{"formula": "Ba2ZnWO6", "sg": "Fm-3m", "xc": "r2SCAN", "mass per unit volume [g/cm^3]": 7.67, "signed distance to the hull of all other phases (positive above) [meV/atom]": -17, "crystal binding energy relative to isolated atoms [eV atom⁻¹]": 5.76}
{"formula": "infinite-layer CuSrO2", "sg": "P4/mmm, no. 123", "xc": "r2SCAN", "mass per unit volume [g/cm^3]": 5.78, "signed distance to the hull of all other phases (positive above) [meV/atom]": 9, "crystal binding energy relative to isolated atoms [eV atom⁻¹]": 4.77, "total DOS at the Fermi energy [per eV per atom]": 0.05, "observed": "CuSrO2 (Cmcm): density = 5.32 g/cm³ (single crystal, X-ray density)"}
{"formula": "CrNiO3", "sg": "R32, no. 155", "xc": "r2SCAN+U", "mass per unit volume [g/cm^3]": 5.54, "signed distance to the hull of all other phases (positive above) [meV/atom]": 60, "total DOS at the Fermi energy [per eV per atom]": 0.31}
{"formula": "SrBaB2O5", "sg": "I4/mcm, no. 140", "xc": "r2SCAN", "mass per unit volume [g/cm^3]": 4.76, "signed distance to the hull of all other phases (positive above) [meV/atom]": 66, "crystal binding energy relative to isolated atoms [eV atom⁻¹]": 6.32}
{"formula": "Ni3Mn2Ge", "sg": "I4/mmm, no. 139", "xc": "PBE", "mass per unit volume [g/cm^3]": 8.23, "signed distance to the hull of all other phases (positive above) [meV/atom]": 38, "crystal binding energy relative to isolated atoms [eV atom⁻¹]": 4.47, "total DOS at the Fermi energy [per eV per atom]": 0.76}
{"formula": "MgLi2F4", "sg": "Imma, no. 74", "xc": "r2SCAN", "mass per unit volume [g/cm^3]": 2.71, "signed distance to the hull of all other phases (positive above) [meV/atom]": 22, "crystal binding energy relative to isolated atoms [eV atom⁻¹]": 4.63}
{"formula": "corundum-type Cr2O3", "xc": "r2SCAN+U", "mass per unit volume [g/cm^3]": 5.20, "observed": "density = 5.21 g/cm³ (corundum)"}
{"formula": "LiF", "sg": "P63/mmc", "xc": "r2SCAN", "mass per unit volume [g/cm^3]": 2.70, "signed distance to the hull of all other phases (positive above) [meV/atom]": 23, "crystal binding energy relative to isolated atoms [eV atom⁻¹]": 4.38, "observed": "LiF (Fm-3m): density = 2.638 g/cm³ (single crystal, 298 K), cohesive energy = 854.33 kJ/mol, or 4.4273 eV per atom (standard enthalpy of atomisation at 298 K)"}
{"formula": "Ga4Cu3Ni8Mn5", "sg": "I4mm, no. 107", "xc": "PBE", "mass per unit volume [g/cm^3]": 8.23, "signed distance to the hull of all other phases (positive above) [meV/atom]": 29, "crystal binding energy relative to isolated atoms [eV atom⁻¹]": 4.13, "total DOS at the Fermi energy [per eV per atom]": 0.47}
{"formula": "CsCl-type IrLu", "xc": "r2SCAN", "mass per unit volume [g/cm^3]": 16.43, "signed distance to the hull of all other phases (positive above) [meV/atom]": -99, "crystal binding energy relative to isolated atoms [eV atom⁻¹]": 6.74, "total DOS at the Fermi energy [per eV per atom]": 0.31}
{"formula": "ZnSrO2", "sg": "P4/nmm, no. 129", "xc": "r2SCAN", "mass per unit volume [g/cm^3]": 4.90, "crystal binding energy relative to isolated atoms [eV atom⁻¹]": 4.30}
{"formula": "MnAs", "sg": "P3m1, no. 156", "xc": "r2SCAN", "mass per unit volume [g/cm^3]": 5.75, "crystal binding energy relative to isolated atoms [eV atom⁻¹]": 3.40, "total DOS at the Fermi energy [per eV per atom]": 0.342, "observed": "MnAs (phase not stated): density = 6.18 g/cm³ (hexagonal)"}
{"formula": "MgBaSiO4", "sg": "I-4, no. 82", "xc": "r2SCAN", "mass per unit volume [g/cm^3]": 3.87, "signed distance to the hull of all other phases (positive above) [meV/atom]": 90, "crystal binding energy relative to isolated atoms [eV atom⁻¹]": 5.92}
{"formula": "MnKTe2", "sg": "I-4m2, no. 119", "xc": "r2SCAN", "mass per unit volume [g/cm^3]": 4.31, "signed distance to the hull of all other phases (positive above) [meV/atom]": 127, "crystal binding energy relative to isolated atoms [eV atom⁻¹]": 2.90, "total DOS at the Fermi energy [per eV per atom]": 0.38}
{"formula": "AlFeO3", "sg": "R3c, no. 161", "xc": "r2SCAN+U", "mass per unit volume [g/cm^3]": 4.68, "signed distance to the hull of all other phases (positive above) [meV/atom]": 27}
{"formula": "calcite-type AlBO3", "sg": "R-3c", "xc": "r2SCAN", "mass per unit volume [g/cm^3]": 3.60, "signed distance to the hull of all other phases (positive above) [meV/atom]": 1, "crystal binding energy relative to isolated atoms [eV atom⁻¹]": 6.62}
{"formula": "CrMn6O7", "sg": "I-4m2, no. 119", "xc": "r2SCAN", "mass per unit volume [g/cm^3]": 4.63, "signed distance to the hull of all other phases (positive above) [meV/atom]": 99, "crystal binding energy relative to isolated atoms [eV atom⁻¹]": 4.91, "total DOS at the Fermi energy [per eV per atom]": 0.12}
{"formula": "ThMnGeO", "sg": "P4/nmm", "xc": "r2SCAN+rVV10", "mass per unit volume [g/cm^3]": 8.91, "signed distance to the hull of all other phases (positive above) [meV/atom]": 12, "crystal binding energy relative to isolated atoms [eV atom⁻¹]": 6.15, "total DOS at the Fermi energy [per eV per atom]": 0.04}
{"formula": "full-Heusler MnNi2Sb", "xc": "r2SCAN", "mass per unit volume [g/cm^3]": 8.91, "signed distance to the hull of all other phases (positive above) [meV/atom]": 109, "crystal binding energy relative to isolated atoms [eV atom⁻¹]": 3.96, "total DOS at the Fermi energy [per eV per atom]": 0.51}
{"formula": "AlMnCo2", "sg": "Fm-3m, no. 225", "xc": "r2SCAN", "mass per unit volume [g/cm^3]": 7.31, "crystal binding energy relative to isolated atoms [eV atom⁻¹]": 4.42, "total DOS at the Fermi energy [per eV per atom]": 0.41}
{"formula": "MnCs2Cl6", "sg": "Fm-3m, no. 225", "xc": "r2SCAN+U+rVV10", "mass per unit volume [g/cm^3]": 3.44, "signed distance to the hull of all other phases (positive above) [meV/atom]": -50}
{"formula": "IrHfSi", "sg": "P-62m, no. 189", "xc": "r2SCAN", "mass per unit volume [g/cm^3]": 14.12, "crystal binding energy relative to isolated atoms [eV atom⁻¹]": 7.18, "total DOS at the Fermi energy [per eV per atom]": 0.416}
{"formula": "CoBaO2", "sg": "I-42d, no. 122", "xc": "r2SCAN", "mass per unit volume [g/cm^3]": 6.20, "signed distance to the hull of all other phases (positive above) [meV/atom]": 92, "crystal binding energy relative to isolated atoms [eV atom⁻¹]": 5.04}
{"formula": "CrFe3O6", "sg": "R32, no. 155", "xc": "r2SCAN+U", "mass per unit volume [g/cm^3]": 5.21, "signed distance to the hull of all other phases (positive above) [meV/atom]": 12}